Calculated properties

A (100) slab of SrBr$_{2}$ (Pnma) was studied in DFT (r2SCAN), where its ionization potential equals 7.13 eV.

A (001) slab of Hg$_{2}$AuInTe$_{4}$ (I$\bar{4}$2m) was studied in r2SCAN+rVV10, where its ionization potential equals 4.95 eV.

A (100) slab of gamma-NaFeO$_{2}$ was studied in DFT (r2SCAN), where its ionization potential equals 4.41 eV.

Within r2SCAN+U, a (01$\bar{1}$2) slab of CrMoO$_{3}$ (P$\bar{3}$) is found to have an ionization potential of 4.70 eV.

A (001) slab of Al$_{2}$VO$_{4}$ (Imma) was studied in DFT (r2SCAN), where its ionization potential equals 5.74 eV.

Within r2SCAN+rVV10, the (100) surface of Bi4Fe2O9 (C2) is found to have an ionization potential of 4.85 eV.

The (001) surface of AlOCl (Pmmn) was studied in DFT (r2SCAN), where its ionization potential equals 8.24 eV.

A (100) slab of α-Mn$_{2}$SiO$_{4}$ was studied in DFT (r2SCAN), where its ionization potential equals 4.16 eV.

Within DFT (r2SCAN), a (110) slab of MgGa$_{6}$GeAs$_{8}$ (F$\bar{4}$3m) is found to have an ionization potential of 4.90 eV.

Within DFT (r2SCAN), the (10-2) surface of La2Fe3O7 (P21) is found to have an ionization potential of 4.47 eV.

Within DFT (r2SCAN), the (110) surface plane of LiN₂O₆Rb (I4̄2d) is found to have an ionization potential of 6.61 eV.

Within DFT (r2SCAN), the (10-1) surface of Gd2Si2O7 (P21/c) is found to have an ionization potential of 7.22 eV.

Within DFT (r2SCAN), a (001) slab of AgHg$_{2}$InTe$_{4}$ (P$\bar{4}$2m) is found to have an ionization potential of 5.30 eV.

The (11-20) surface of Be7BO7N (P3m1) was studied in DFT (r2SCAN), where its ionization potential equals 5.73 eV.

The (001) surface of KTlBr4 (Pnma) was studied in r2SCAN+rVV10, where its ionization potential equals 7.27 eV.

A (001) slab of YBiOS$_{2}$ (P4/nmm) was studied in r2SCAN+rVV10, where its ionization potential equals 5.00 eV.

A (001) slab of Sr$_{2}$ReO$_{4}$ (I4/mmm) was studied in DFT (r2SCAN), where its ionization potential equals 1.71 eV.

A (10$\bar{1}$) slab of Be$_{4}$SiN$_{4}$ (P2/m) was studied in DFT (r2SCAN), where its ionization potential equals 4.31 eV.

The (021) surface of GeSiO4 (P2/c) was studied in DFT (r2SCAN), where its ionization potential equals 8.17 eV.

Within r2SCAN+rVV10, the (100) surface of Sr2ScO3Cl (C2/m) is found to have an ionization potential of 5.51 eV.

Within DFT (r2SCAN), a (001) slab of monoclinic TlGaSe$_{2}$ is found to have an ionization potential of 5.62 eV.

Within DFT (r2SCAN), the (130) surface of Mg2NbN3 (Imm2) is found to have an ionization potential of 4.59 eV.

Within r2SCAN+rVV10, a (001) slab of SiO$_{2}$ (P2) is found to have an ionization potential of 8.64 eV. When SiO2 (amorphous) is measured, the ionisation energy is 9.4 eV.

A (010) slab of BeZnP$_{2}$ (Pca2$_{1}$) was studied in DFT (r2SCAN), where its ionization potential equals 5.69 eV.